First-principles data

* Ca2P (space group R-3m), under -1% of biaxial strain in the (0001) plane: PBE a-axis lattice constant 4.122 angstrom, cell parameter along the c axis 20.58 angstrom
* anti-Ruddlesden–Popper Ca4As2O (space group I4/mmm), (100) surface, 4.5 Å film: HSE06 VBM depth below vacuum 3.4 eV
* Zr₄Al₂CN (space group P3̄m1), neutral vacant nitrogen site (Va_N), 32-atom cell, from the pure elements: PBE (remark: doubtful: it includes the strain energy of another functional's geometry) energy of formation 4.9 eV
* tantalum disilicide, (0001) thin film, about 9 Å thick, with Sn for the outermost Si: LDA work function φ 3.9 eV
* TaSnSe₄ (tantalum tin selenide) (space group P2/m): PBE+D3(BJ) volume per atom 24 A^3/atom
* Ba₂SrCaTi₄O₁₂ (space group I4/mmm): PBEsol formation energy -3.2 eV/atom
* W₂S₃Se (space group P3m1), neutral sulfur-on-selenium antisite (S_Se), 24-atom cell, from the pure elements: LDA (remark: doubtful: it includes the strain energy of another functional's geometry) energy of formation -0.9 eV
* CaIn₂Si₂ (calcium indium silicide) (space group P4mm): LDA (remark: doubtful) electronic density of states near the Fermi level (within about 0.4 eV) 0.186 states/eV per atom
* alpha-gallium oxide, aluminum-on-gallium substitution (Al_Ga), 1 in 16: PBE a-axis lattice constant 5.046 angstrom, cell parameter along the c axis 13.60 angstrom, average nearest-neighbor distance at the 6-coordinate dopant site 1.958 angstrom, ΔV/V (per-atom volumes) -0.823 %
* Ge₅Si₃ (space group P3m1), neutral vacant silicon site (Va_Si) (site 1 of 3), 32-atom cell, Ge-rich: PBE energy of formation 2.2 eV
* Si8C7Ge (space group Pm): PET-MAD-S 1.6 (machine-learned potential) formation energy -0.1 eV/atom
* CuGaI₄ (copper gallium iodide) (space group I4̄), zinc-on-copper substitution (Zn_Cu), 1 in 5: PBEsol a-axis lattice constant 6.045 angstrom, cell parameter along the c axis 11.55 angstrom, average nearest-neighbor distance at the 4-coordinate dopant site 2.614 angstrom, ΔV/V (per-atom volumes) -1.091 %
* layered hexagonal aluminum nitride(101̄0), 5.7 Å film: HSE06@PBE electron affinity (EA) 2.9 eV [measured: AlN (wurtzite, P63mc): electron affinity 1.9 eV (298 K)]
* Zr₅C₂N₃ (space group R3̄m), phosphorus-on-carbon substitution (P_C), 25% P: PBE a-axis lattice constant 3.307 angstrom, cell parameter along the c axis 41.15 angstrom, average nearest-neighbor distance at the 6-coordinate dopant site 2.624 angstrom, ΔV/V (per-atom volumes) 3.869 %
* TaMoSe3Te (space group P3m1): PBE+D3(BJ) a-axis lattice constant 3.395 angstrom, cell parameter along the c axis 12.94 angstrom
* Ti₂GaAs₃ (titanium gallium arsenide) (space group P6̄m2), (112̄0) slab, 5.4 Å film: PBE surface formation energy 0.9 J/m2
* antifluorite potassium sulfide(111), 12.5 Å film: LDA average nearest-neighbor distance 3.106 angstrom, vertical distance between the film's topmost and bottommost nuclei 10.38 angstrom, minimum nearest-neighbour distance 3.100 angstrom
* Mg₂Ge₂C₂SeS (space group Fmm2): r2SCAN electron effective mass 0.36 m₀
* Sn2CGe (space group R3m), neutral Ge vacancy, 28-atom cell, from the pure elements: PET-OMAD-S (machine-learned potential) energy of formation -0.4 eV
* SiGe₅N₈ (space group Cc), neutral vacant nitrogen site (Va_N) (site 2 of 8), 28-atom cell: PBEsol calculated energy gap between occupied and unoccupied states 0.000 eV
* Ti2CuAl (space group Cmmm), neutral Cu vacancy, 32-atom cell, from the pure elements: vdW-DF2 (remark: doubtful: it includes the strain energy of another functional's geometry) energy of formation 1.7 eV
* W₂HfTiO₈ (tungsten hafnium titanium oxide) (space group Pmmm): PET-MAD-S 1.6 (machine-learned potential) (remark: doubtful: the cell and its end members may not have kept one structure) mixing energy relative to WTiO₄ and WHfO₄ in the Pmmm structure 5.662 meV atom⁻¹
* ZrTiSi4 (space group Pmmn), (010) surface, 3.6 Å film: PET-MAD-S 1.6 (machine-learned potential) surface formation energy 1.6 J/m2
* gallium arsenide (space group Cmc2₁), neutral vacant arsenic site (Va_As), under +1% of biaxial strain in the (10-10) plane, 32-atom cell: PBE (remark: doubtful) net spin magnetic moment per cell 0.044 Bohr magnetons, maximum spin magnetic moment on a single atom 0.007 Bohr magnetons
* Pt₂GeSi(100) (space group Pmma), 5.0 Å film: revPBE (remark: doubtful: it includes the strain energy of another functional's geometry) surface formation energy 0.4 J/m2
* intermetallic MgAg₂Cd (space group Fm3̄m): PBEsol electronic density of states near the Fermi level (within about 0.2 eV) 0.262 states/eV per atom, Fermi velocity averaged over the Fermi surface 13.77 10⁵ m/s
* Al4Co3Ru (space group Im-3m): RPBE volume per atom 12 A^3/atom
* TaVO₅ (tantalum vanadium oxide) (space group Pnma), titanium-on-vanadium substitution (Ti_V), 1 in 4: WC (remark: doubtful: it includes the strain energy of another functional's geometry) energy of substitution 0.6 eV
* L11 CuNi (space group R-3m), (11-20) surface, 8.7 Å film: MACE-MPA-0 (machine-learned potential) surface formation energy 2.1 J/m2
* Zn₅S₂Te₃ (space group Cm), neutral zinc-on-tellurium antisite (Zn_Te) (site 3 of 3), 30-atom cell: PBEsol average outward breathing displacement of the defect's nearest neighbours -0.169 angstrom, displacement d_max of the most displaced host atom 0.815 angstrom
* Cd₄SeS₃ (space group P4̄3m): r2SCAN volume per atom 26 A^3/atom
* scandium antimonide, (001) thin film, about 12 Å thick: PBE work function φ 4.3 eV